First-principles data

[HSE06] an N vacancy near the interface of amorphous Al2O3 on amorphous Si3N4, 1.2 Å into the amorphous Si3N4 from interface 2, at a site bonded to 3 Si (remark: one site in one model; shallow levels aren't counted; the defect moves or rebonds away from this site): stable charge with the Fermi level at the VBM of amorphous Si3N4 = 1 e, stable charge with the Fermi level at the CBM of amorphous Si3N4 = -1 e
[HSE06] near-interfacial Cu_i defect in a SiO2/Si3N4 stack, 0.5 Å into the amorphous SiO2 from interface 2, bonded to 2 N + 2 O at charge +2, bonded to 1 N + 1 O + 2 Si at charge -1 (remark: one site in one model; shallow levels aren't counted; its depth differs with its charge): stable charge with the Fermi level at the VBM of amorphous Si3N4 = 1 e, stable charge with the Fermi level at the CBM of amorphous Si3N4 = -1 e